Simulation summary

| Crystal | Symmetry | Case | Functional | Remark | Result |
|---|---|---|---|---|---|
| HfO2 | Pca21 | Mg on Hf's site next to Ta on Hf's site, charge -2, spin 1/2, about C1 symmetry, nucleus: Hf with 7 O at 2.04 to 2.23 Å, 3.45 Å from the atom with the most spin | DD-PBE0 on HSE06 geometries | the electron may be partly the host's own | spin-up minus spin-down electron count in the atom's Voronoi cell 0.006 electrons |
| 3C-SiC | F-43m | P on Si's site next to a vacancy of Si, 3C polytype, charge -1, spin 1, about Cs symmetry, nucleus: Si with 4 C at 1.82 to 1.92 Å, 1.82 Å from the atom with the most spin, mean of 2 alike | HSE06 | - | spin-up minus spin-down electron count in the atom's Voronoi cell 0.010 electrons; local s-channel spin population (PAW-sphere projection) -0.003 electrons; p-projected spin magnetization within the atom's PAW sphere -0.005 electrons; Nd↑ − Nd↓ in the atom's PAW sphere 0.010 electrons |